[r2SCAN+rVV10] AgCeTeS (space group R-3m): magnitude of the Ce spin magnetic moment with spin-orbit coupling = 0.98 Bohr magnetons, total ms (with SOC) = 0.99 μB per formula unit
[DFT-r2SCAN] Pt4Mn3Nb2 (space group C2/m): magnitude of the Nb spin magnetic moment with spin-orbit coupling = 0.66 Bohr magnetons
[r2SCAN+U+rVV10] Na2WCl6 (space group P21/c): magnitude of the W spin magnetic moment with spin-orbit coupling = 1.24 Bohr magnetons
[r2SCAN+U] Np3MgK4O12 (space group Im-3m): magnitude of the Np spin magnetic moment with spin-orbit coupling = 0.94 Bohr magnetons
[DFT-r2SCAN] AuPdSr2N (space group P4/mmm): magnitude of the Pd spin magnetic moment with spin-orbit coupling = 0.16 Bohr magnetons, magnitude of the N spin magnetic moment with spin-orbit coupling = 0.18 Bohr magnetons
[r2SCAN+rVV10] ScCeK2Te4 (space group P2/m): magnitude of the Ce spin magnetic moment with spin-orbit coupling = 1.03 Bohr magnetons
[r2SCAN+U] TlCeCr2O8 (space group C2/m): magnitude of the Ce spin magnetic moment with spin-orbit coupling = 0.94 Bohr magnetons, total ms (with SOC) = 0.99 μB per formula unit
[DFT-r2SCAN] PuCuSrS3 (space group Cmcm): magnitude of the Pu spin magnetic moment with spin-orbit coupling = 4.56 Bohr magnetons, total ms (with SOC) = 4.85 μB per formula unit
[r2SCAN+rVV10] PuNiRbSe3 (space group P2_1/m): magnitude of the Ni spin magnetic moment with spin-orbit coupling = 1.12 Bohr magnetons, magnitude of the Pu spin magnetic moment with spin-orbit coupling = 4.29 Bohr magnetons, magnitude of the Se spin magnetic moment with spin-orbit coupling = 0.13 Bohr magnetons
[r2SCAN+rVV10] NpPaRb2Te4 (space group P2/m): magnitude of the Pa spin magnetic moment with spin-orbit coupling = 1.35 Bohr magnetons, magnitude of the Np spin magnetic moment with spin-orbit coupling = 3.78 Bohr magnetons, total ms (with SOC) = 5.80 μB per formula unit
[r2SCAN+U] UBa2O4 (space group Pbam): magnitude of the U spin magnetic moment with spin-orbit coupling = 1.51 Bohr magnetons
[r2SCAN+rVV10] PuAg2Cs3Cl8 (space group C2/m): magnitude of the Pu spin magnetic moment with spin-orbit coupling = 4.52 Bohr magnetons, total ms (with SOC) = 4.85 μB per formula unit
[DFT-r2SCAN] AmGeP2O8 (space group C2/m): magnitude of the Am spin magnetic moment with spin-orbit coupling = 6.27 Bohr magnetons, total ms (with SOC) = 6.85 μB per formula unit
[r2SCAN+U] WFeCa2O6 (space group P1): magnitude of the Fe spin magnetic moment with spin-orbit coupling = 3.42 Bohr magnetons
[r2SCAN+U] RhCuBi2O6 (space group P2_1/c): magnitude of the Cu spin magnetic moment with spin-orbit coupling = 0.61 Bohr magnetons, magnitude of the Rh spin magnetic moment with spin-orbit coupling = 0.27 Bohr magnetons, total ms (with SOC) = 0.07 μB per formula unit
[r2SCAN+rVV10] In2PaI4Cl2 (space group C2/m): magnitude of the Pa spin magnetic moment with spin-orbit coupling = 0.85 Bohr magnetons, total ms (with SOC) = 0.94 μB per formula unit